Simulation summary

At the r2SCAN meta-GGA level, an O atom (bonded to 4 In; 2.60 Å from the defect) at interstitial H (charge +1; as a hydroxyl; nearest metals Zn at 2.5 Å, In at 2.7 Å, In at 2.8 Å, In at 2.8 Å and In at 3.4 Å) in amorphous oxide with a metal composition of In:Ga:Zn = 10:1:1 (remark: not checked against measurements; a learned potential made the glass; without the cell's charged background, about 0.2 eV higher per unit of positive charge; with the core hole its sign may differ) shows an initial-state ΔBE(O 1s) vs. the O mean in the defect-free film of 0.19 eV and a defect-induced initial-state shift in the O 1s binding energy of the same atom of 0.06 eV.

According to r2SCAN meta-GGA, an O atom (bonded to 1 In and 2 Ga; 3.52 Å from the defect) at interstitial H (charge +1; as a hydroxyl; nearest metals Ga at 2.3 Å, Ga at 2.5 Å, In at 2.8 Å, Ga at 2.8 Å and In at 3.3 Å) in amorphous In-Ga-O with In:Ga = 1:5 (remark: not checked against measurements; a learned potential made the glass; includes a lasting rearrangement of the glass; without the cell's charged background, about 0.2 eV higher per unit of positive charge; with the core hole its sign may differ) has an initial-state ΔBE(O 1s) vs. the O mean in the defect-free film of -0.22 eV and a defect-induced initial-state shift in the O 1s binding energy of the same atom of -0.20 eV.

According to r2SCAN meta-GGA, an O atom (bonded to 2 Ga and 1 Zn; 3.19 Å from the defect) at interstitial H (charge +1; as a hydroxyl; nearest metals Zn at 2.4 Å, Ga at 2.6 Å, In at 2.7 Å, Ga at 2.9 Å and Ga at 3.3 Å) in amorphous In-Ga-Zn oxide (In:Ga:Zn = 1:4:1) (remark: not checked against measurements; a learned potential made the glass; without the cell's charged background, about 0.2 eV higher per unit of positive charge; with the core hole its sign may differ) has an initial-state ΔBE(O 1s) vs. the O mean in the defect-free film of -0.38 eV and a defect-induced initial-state shift in the O 1s binding energy of the same atom of 0.03 eV.

At the r2SCAN meta-GGA level, an O atom (bonded to 2 In and 2 Zn; to 2 In and 1 Zn without the defect; 2.39 Å from the defect) at interstitial H (charge -1; as H on metal; nearest metals Zn at 1.7 Å, In at 1.9 Å, In at 2.8 Å, Zn at 2.8 Å and Zn at 2.9 Å) in amorphous In-Zn-O with In:Zn = 1:5 (remark: not checked against measurements; a learned potential made the glass; usually not the lowest form at this charge; without the cell's charged background, about 0.2 eV higher per unit of positive charge; with the core hole its sign may differ) shows an initial-state ΔBE(O 1s) vs. the O mean in the defect-free film of -0.65 eV and a defect-induced initial-state shift in the O 1s binding energy of the same atom of -0.25 eV.

According to r2SCAN meta-GGA, an O atom (bonded to 2 In and 1 Ga; 3.41 Å from the defect) at an O vacancy (charge +2; the missing O was bonded to 1 In, 1 Ga and 1 Zn; nearest metals In at 2.2 Å, Ga at 2.5 Å, Zn at 2.7 Å, Zn at 2.7 Å and In at 3.5 Å) in amorphous oxide with a metal composition of In:Ga:Zn = 3:2:1 (remark: not checked against measurements; a learned potential made the glass; without the cell's charged background, about 0.2 eV higher per unit of positive charge; with the core hole its sign may differ) has an initial-state ΔBE(O 1s) vs. the O mean in the defect-free film of 0.17 eV and a defect-induced initial-state shift in the O 1s binding energy of the same atom of 0.14 eV.

At the r2SCAN meta-GGA level, an O atom (bonded to 1 In, 2 Ga and 1 Zn; 2.58 Å from the defect) at an O vacancy (charge 0; the missing O was bonded to 2 In, 1 Ga and 1 Zn; nearest metals In at 1.9 Å, Ga at 2.2 Å, Zn at 2.4 Å, In at 2.8 Å and Ga at 3.5 Å) in amorphous In-Ga-Zn oxide (In:Ga:Zn = 2:3:1) (remark: not checked against measurements; a learned potential made the glass; with the core hole its sign may differ) shows an initial-state ΔBE(O 1s) vs. the O mean in the defect-free film of 0.35 eV and a defect-induced initial-state shift in the O 1s binding energy of the same atom of 0.34 eV.

At the r2SCAN meta-GGA level, an O atom (bonded to 3 Ga; 3.53 Å from the defect) at interstitial H (charge +1; as a hydroxyl; nearest metals Ga at 2.4 Å, Ga at 2.5 Å, Ga at 2.7 Å, Ga at 3.1 Å and Ga at 3.4 Å) in amorphous Ga-Zn-O with Ga:Zn = 5:1 (remark: not checked against measurements; a learned potential made the glass; includes a lasting rearrangement of the glass; without the cell's charged background, about 0.2 eV higher per unit of positive charge; with the core hole its sign may differ) shows an initial-state ΔBE(O 1s) vs. the O mean in the defect-free film of 0.07 eV and a defect-induced initial-state shift in the O 1s binding energy of the same atom of 0.11 eV.

According to r2SCAN meta-GGA, an O atom (of a hydroxyl; neighbours Ga at 2.09 Å (which has 5 O), In at 2.23 Å (5 O), In at 2.35 Å (6 O); H at 1.007 Å; 1.01 Å from the defect) at interstitial H (charge +1; as a hydroxyl; nearest metals Ga at 2.3 Å, In at 2.4 Å, In at 2.6 Å, Ga at 2.7 Å and In at 2.9 Å) in amorphous In-Ga oxide (In:Ga = 1:2) (remark: not checked against measurements; a learned potential made the glass; without the cell's charged background, about 0.2 eV higher per unit of positive charge; with the core hole its sign may differ) has an initial-state ΔBE(O 1s) vs. the O mean in the defect-free film of 0.25 eV and a defect-induced initial-state shift in the O 1s binding energy of the same atom of 0.97 eV.

At the r2SCAN meta-GGA level, an O atom (bonded to 1 In and 3 Zn; 3.92 Å from the defect) at interstitial H (charge -1; as a hydroxyl; nearest metals Zn at 2.5 Å, Zn at 2.7 Å, In at 2.8 Å, In at 2.8 Å and In at 2.9 Å) in amorphous In-Zn-O with In:Zn = 5:1 (remark: not checked against measurements; a learned potential made the glass; it may ionize in a larger cell; metals trap two of the electrons, and in HSE06 such forms are almost never as stable as charge +1; without the cell's charged background, about 0.2 eV higher per unit of positive charge; with the core hole its sign may differ) shows an initial-state ΔBE(O 1s) vs. the O mean in the defect-free film of 0.29 eV and a defect-induced initial-state shift in the O 1s binding energy of the same atom of 0.01 eV.

According to r2SCAN meta-GGA, an O atom (bonded to 2 In and 1 Ga; 3.42 Å from the defect) at interstitial H (charge -1; as a hydroxyl; nearest metals Ga at 2.4 Å, In at 2.5 Å, In at 2.7 Å, In at 2.9 Å and In at 3.0 Å) in amorphous In-Ga oxide (In:Ga = 2:1) (remark: not checked against measurements; a learned potential made the glass; the structure isn't a minimum in HSE06; it may ionize in a larger cell; metals trap two of the electrons, and in HSE06 such forms are almost never as stable as charge +1; without the cell's charged background, about 0.2 eV higher per unit of positive charge; with the core hole its sign may differ) has an initial-state ΔBE(O 1s) vs. the O mean in the defect-free film of -0.51 eV and a defect-induced initial-state shift in the O 1s binding energy of the same atom of 0.15 eV.

At the r2SCAN meta-GGA level, an O atom (bonded to 2 Ga and 1 Zn; 3.59 Å from the defect) at interstitial H (charge -1; as a hydroxyl; nearest metals Ga at 2.4 Å, Ga at 2.6 Å, Ga at 2.8 Å, Ga at 2.9 Å and Ga at 3.1 Å) in amorphous Ga-Zn-O with Ga:Zn = 2:1 (remark: not checked against measurements; a learned potential made the glass; metals trap two of the electrons; without the cell's charged background, about 0.2 eV higher per unit of positive charge; with the core hole its sign may differ) shows an initial-state ΔBE(O 1s) vs. the O mean in the defect-free film of 0.76 eV and a defect-induced initial-state shift in the O 1s binding energy of the same atom of -0.03 eV.

According to r2SCAN meta-GGA, an O atom (bonded to 2 In and 2 Zn; 3.39 Å from the defect) at an O vacancy with one H 3.5 Å away (charge -1; as H on metal; the missing O was bonded to 1 In and 3 Zn; the metals nearest to the vacant site are Zn at 1.5 Å, Zn at 2.0 Å, Zn at 2.1 Å, In at 2.1 Å and In at 3.5 Å) in amorphous In-Zn oxide (In:Zn = 1:3) (remark: not checked against measurements; a learned potential made the glass; it may ionize in a larger cell; metals trap two of the electrons, and in HSE06 such forms are almost never as stable as charge +1; without the cell's charged background, about 0.2 eV higher per unit of positive charge; with the core hole its sign may differ) has an initial-state ΔBE(O 1s) vs. the O mean in the defect-free film of -0.14 eV and a defect-induced initial-state shift in the O 1s binding energy of the same atom of -0.32 eV.

At the r2SCAN meta-GGA level, an O atom (bonded to 4 In; 2.89 Å from the defect) at an O vacancy (charge 0; the missing O was bonded to 4 In; nearest metals In at 1.4 Å, In at 2.0 Å, In at 2.4 Å, In at 2.5 Å and Zn at 3.3 Å) in amorphous In-Zn-O with In:Zn = 1:1 (remark: not checked against measurements; a learned potential made the glass; with the core hole its sign may differ) shows an initial-state ΔBE(O 1s) vs. the O mean in the defect-free film of 0.37 eV and a defect-induced initial-state shift in the O 1s binding energy of the same atom of 0.24 eV.

At the r2SCAN meta-GGA level, an O atom (neighbours Ga at 1.89 Å (which has 5 O), Zn at 1.99 Å (4 O), Zn at 1.99 Å (4 O), Zn at 2.00 Å (4 O)) in amorphous In-Ga-Zn oxide (In:Ga:Zn = 1:3:2) (defect-free, quenched sample 8) (remark: not checked against measurements; a learned potential made the glass) shows an initial-state ΔBE(O 1s) vs. the O mean in the defect-free film of -0.17 eV.

According to r2SCAN meta-GGA, an O atom (bonded to 3 In and 1 Zn; 3.02 Å from the defect) at interstitial H (charge -1; as a hydroxyl; nearest metals Zn at 2.6 Å, In at 2.6 Å, Ga at 2.6 Å, Zn at 2.6 Å and Ga at 2.7 Å) in amorphous oxide with a metal composition of In:Ga:Zn = 5:1:3 (remark: not checked against measurements; a learned potential made the glass; it may ionize in a larger cell; metals trap two of the electrons, and in HSE06 such forms are almost never as stable as charge +1; includes a lasting rearrangement of the glass; without the cell's charged background, about 0.2 eV higher per unit of positive charge; with the core hole its sign may differ) has an initial-state ΔBE(O 1s) vs. the O mean in the defect-free film of 0.19 eV and a defect-induced initial-state shift in the O 1s binding energy of the same atom of -0.09 eV.

According to r2SCAN meta-GGA, an O atom (bonded to 2 In and 1 Zn; 1.54 Å from the defect) at interstitial H (charge -1; as a hydroxyl; nearest metals Ga at 2.3 Å, Zn at 2.4 Å, Zn at 2.5 Å, Zn at 2.6 Å and In at 2.6 Å) in amorphous InGaZnO4 (cooled at 3 K/ps) (remark: not checked against measurements; a learned potential made the glass; it may ionize in a larger cell; metals trap two of the electrons, and in HSE06 such forms are almost never as stable as charge +1; without the cell's charged background, about 0.2 eV higher per unit of positive charge; with the core hole its sign may differ) has an initial-state ΔBE(O 1s) vs. the O mean in the defect-free film of -0.37 eV and a defect-induced initial-state shift in the O 1s binding energy of the same atom of 0.03 eV.

According to r2SCAN meta-GGA, an O atom (neighbours Zn at 1.95 Å (which has 4 O), Zn at 2.00 Å (4 O), Zn at 2.05 Å (5 O), In at 2.34 Å (5 O); 2.66 Å from the defect) at an O vacancy holding one H (charge -1; as H on metal; the missing O was bonded to 1 In, 1 Ga and 1 Zn; nearest metals Ga at 1.8 Å, Zn at 1.9 Å, Zn at 2.5 Å, In at 2.7 Å and Ga at 3.6 Å) in amorphous In-Ga-Zn oxide (In:Ga:Zn = 2:1:2) (remark: not checked against measurements; a learned potential made the glass; it may ionize in a larger cell; metals trap two of the electrons, and in HSE06 such forms are almost never as stable as charge +1; without the cell's charged background, about 0.2 eV higher per unit of positive charge; with the core hole its sign may differ) has an initial-state ΔBE(O 1s) vs. the O mean in the defect-free film of -0.45 eV and a defect-induced initial-state shift in the O 1s binding energy of the same atom of -0.55 eV.

At the r2SCAN meta-GGA level, an O atom (bonded to 3 In; 2.81 Å from the defect) at an O vacancy holding two H (charge 0; as two H on metals; the missing O was bonded to 3 In; nearest metals In at 2.2 Å, In at 2.3 Å, In at 2.4 Å, In at 3.2 Å and In at 3.2 Å) in In2O3 in the amorphous phase (remark: not checked against measurements; a learned potential made the glass; with the core hole its sign may differ) shows an initial-state ΔBE(O 1s) vs. the O mean in the defect-free film of -0.10 eV and a defect-induced initial-state shift in the O 1s binding energy of the same atom of 0.30 eV.

According to r2SCAN meta-GGA, an O atom (bonded to 3 In and 1 Ga; 3.51 Å from the defect) at an O vacancy with one H 3.5 Å away (charge -1; as H on metal; the missing O was bonded to 1 In and 2 Ga; the metals nearest to the vacant site are In at 1.5 Å, Ga at 1.7 Å, In at 2.6 Å, Ga at 2.9 Å and Ga at 3.2 Å) in amorphous oxide with a metal composition of In:Ga:Zn = 1:2:1 (remark: not checked against measurements; a learned potential made the glass; metals trap two of the electrons, and in HSE06 such forms are almost never as stable as charge +1; without the cell's charged background, about 0.2 eV higher per unit of positive charge; with the core hole its sign may differ) has an initial-state ΔBE(O 1s) vs. the O mean in the defect-free film of -0.17 eV and a defect-induced initial-state shift in the O 1s binding energy of the same atom of -0.17 eV.

At the r2SCAN meta-GGA level, an O atom (bonded to 3 Ga; to 4 Ga without the defect; 2.35 Å from the defect) at interstitial H (charge -1; as H on metal; nearest metals Ga at 1.5 Å, Ga at 2.2 Å, Ga at 2.7 Å, Ga at 2.8 Å and Ga at 2.9 Å) in Ga2O3 in the amorphous phase (remark: not checked against measurements; a learned potential made the glass; usually not the lowest form at this charge; without the cell's charged background, about 0.2 eV higher per unit of positive charge; with the core hole its sign may differ) shows an initial-state ΔBE(O 1s) vs. the O mean in the defect-free film of 0.45 eV and a defect-induced initial-state shift in the O 1s binding energy of the same atom of -0.03 eV.

According to r2SCAN meta-GGA, an O atom (bonded to 2 Ga; to 2 Ga and 1 Zn without the defect; 1.68 Å from the defect) at interstitial H (charge -1; as a hydroxyl; nearest metals Zn at 2.4 Å, Zn at 2.4 Å, Ga at 2.6 Å, In at 2.7 Å and Ga at 3.0 Å) in amorphous oxide with a metal composition of In:Ga:Zn = 1:3:6 (remark: not checked against measurements; a learned potential made the glass; metals trap two of the electrons, and in HSE06 such forms are almost never as stable as charge +1; includes a lasting rearrangement of the glass; without the cell's charged background, about 0.2 eV higher per unit of positive charge; with the core hole its sign may differ) has an initial-state ΔBE(O 1s) vs. the O mean in the defect-free film of -0.02 eV and a defect-induced initial-state shift in the O 1s binding energy of the same atom of -0.47 eV.

At the r2SCAN meta-GGA level, an O atom (bonded to 2 In, 1 Ga and 1 Zn; 2.63 Å from the defect) at an O vacancy holding two H (charge +2; as one H on metal and a hydroxyl; the missing O was bonded to 1 In, 1 Ga and 2 Zn; nearest metals Zn at 2.0 Å, Zn at 2.0 Å, In at 2.2 Å, Ga at 2.4 Å and Zn at 3.4 Å) in amorphous In-Ga-Zn oxide (In:Ga:Zn = 1:1:2) (remark: not checked against measurements; a learned potential made the glass; without the cell's charged background, about 0.2 eV higher per unit of positive charge; with the core hole its sign may differ) shows an initial-state ΔBE(O 1s) vs. the O mean in the defect-free film of 0.50 eV and a defect-induced initial-state shift in the O 1s binding energy of the same atom of 0.66 eV.

At the r2SCAN meta-GGA level, an O atom (bonded to 2 In, 1 Ga and 1 Zn; 3.98 Å from the defect) at an O vacancy holding one H (charge +1; as H on metal; the missing O was bonded to 1 In and 2 Ga; nearest metals Ga at 1.7 Å, Ga at 2.2 Å, In at 2.3 Å, In at 3.0 Å and Zn at 3.4 Å) in amorphous In-Ga-Zn oxide (In:Ga:Zn = 2:1:1) (remark: not checked against measurements; a learned potential made the glass; without the cell's charged background, about 0.2 eV higher per unit of positive charge; with the core hole its sign may differ) shows an initial-state ΔBE(O 1s) vs. the O mean in the defect-free film of 0.38 eV and a defect-induced initial-state shift in the O 1s binding energy of the same atom of -0.02 eV.

According to r2SCAN meta-GGA, an O atom (bonded to 1 Ga and 2 Zn; 2.90 Å from the defect) at an O vacancy (charge 0; the missing O was bonded to 2 Ga and 1 Zn; nearest metals Ga at 1.3 Å, Ga at 1.5 Å, Zn at 2.6 Å, Zn at 3.1 Å and Zn at 3.1 Å) in amorphous Ga-Zn-O with Ga:Zn = 1:5 (remark: not checked against measurements; a learned potential made the glass; with the core hole its sign may differ) has an initial-state ΔBE(O 1s) vs. the O mean in the defect-free film of -0.33 eV and a defect-induced initial-state shift in the O 1s binding energy of the same atom of -0.22 eV.